Computed values

HSE06-D3(BJ) on r2SCAN+rVV10 geometries predicts that an antiparallel bilayer of GaSe-type AlSe on SnS2 sliding from AbC AccA to AbC BaaB stacking (sites lettered from the bottom, anions in capitals, strained to a common lattice) (remark: not checked against measurements) has a change in the electrostatic potential step (vacuum above minus below) of -31.5 mV and a switchable 2D polarization (half the magnitude of the change in the vertical dipole per area) of 0.140 pC/m.
HSE06-D3(BJ) on r2SCAN+rVV10 geometries predicts that the ZrSSe-on-HfSe₂ bilayer, with the ZrSSe layer ordered Se-Zr-S upward, going from AbC AbC to AbC BcA stacking by sliding (sites lettered from the bottom, anions in capitals, strained to a common lattice) (remark: not checked against measurements) has a change in the electrostatic potential step (vacuum above minus below) of 17.5 mV and a switchable 2D polarization (half the magnitude of the change in the vertical dipole per area) of 0.077 pC/m.
HSE06-D3(BJ) on r2SCAN+rVV10 geometries predicts that SnSSe over ZrSe₂ (S, Sn and Se planes from the bottom up) under AbC AcB-to-AbC BaC sliding (sites lettered from the bottom, anions in capitals, strained to a common lattice) (remark: not checked against measurements) has a change in the electrostatic potential step (vacuum above minus below) of -89.3 mV and a switchable 2D polarization (half the magnitude of the change in the vertical dipole per area) of 0.396 pC/m.
HSE06-D3(BJ) on r2SCAN+rVV10 geometries predicts that a bilayer of GaSe-type Ga2SSe (S-Ga-Ga-Se from the bottom) on HfS2 sliding from AbC AbbA to AbC BccB stacking (sites lettered from the bottom, anions in capitals, strained to a common lattice) (remark: not checked against measurements) has a change in the electrostatic potential step (vacuum above minus below) of -1.7 mV and a switchable 2D polarization (half the magnitude of the change in the vertical dipole per area) of 0.008 pC/m.
HSE06-D3(BJ) on r2SCAN+rVV10 geometries gives SnSSe over HfSe₂ (S, Sn and Se planes from the bottom up) under AbC AcB-to-AbC BaC sliding (sites lettered from the bottom, anions in capitals, strained to a common lattice) (remark: not checked against measurements) a change in the electrostatic potential step (vacuum above minus below) of -76.6 mV and a switchable 2D polarization (half the magnitude of the change in the vertical dipole per area) of 0.339 pC/m.
HSE06-D3(BJ) on r2SCAN+rVV10 geometries gives the SnSSe-on-PtSe₂ bilayer, with the SnSSe layer ordered Se-Sn-S upward, going from AbC AbC to AbC BcA stacking by sliding (sites lettered from the bottom, anions in capitals, strained to a common lattice) (remark: not checked against measurements) a change in the electrostatic potential step (vacuum above minus below) of -92.4 mV and a switchable 2D polarization (half the magnitude of the change in the vertical dipole per area) of 0.409 pC/m.